1. InP, Mg on the In site (Mg_In), defect charge -1, conc. 1E20 cm-3, temp. 300 K, relaxation-time approx., w/o free-carrier scattering: HSE06 (partly with r²SCAN force constants) + T-matrix and Boltzmann transport (remark: the same calculation in r2SCAN missed its lab check on dopants that give free carriers; the defect's scattering is probably a little low; the change in the bonds probably reaches beyond the atoms calculated) 50% accumulation frequency of the lattice thermal conductivity 1.3 THz, phonon mean free path (MFP) at which cumulative κ reaches 50% of the total 570 nm
2. zinc-blende SiC, Au on the Si site (Au_Si), charge q = 0, 2S = 3, n_def = 1×10²⁰ cm⁻³, T = 300 K, BTE-RTA: HSE06 (partly with r²SCAN force constants) + T-matrix and Boltzmann transport (remark: the same calculation in r2SCAN missed its lab check; leaves out scattering by the defect's spin or reorientation; from a small supercell, whose images affect the defect strongly) 50% accumulation frequency of the lattice thermal conductivity 6.3 THz, phonon mean free path (MFP) at which cumulative κ reaches 50% of the total 120 nm